Calculated properties

Calculations on the neutral V_Mo defect (site 2 of 4) in ordered MoS0.25Se1.75 (P3m1, trigonal) (36-atom cell, from the pure elements) with PBE+D2 (remark: doubtful: it includes the strain energy of another functional's geometry) yield a defect formation energy of 5.39 eV. Calculations on the neutral P_Ru defect in ZrRuP (P31m, trigonal) (27-atom cell, from the pure elements) with SCAN (remark: doubtful: it includes the strain energy of another functional's geometry) yield a defect formation energy of 1.23 eV. Calculations on the neutral V_Mn defect in MnO (R-3m, rhombohedral) (28-atom cell, Mn-rich) with DFT-PBE yield a defect formation energy of -0.02 eV. Calculations on the neutral V_O defect in spinel MgIn2O4 (Fd-3m, cubic) (28-atom cell, from the pure elements) with DFT-PBEsol yield a defect formation energy of 4.37 eV.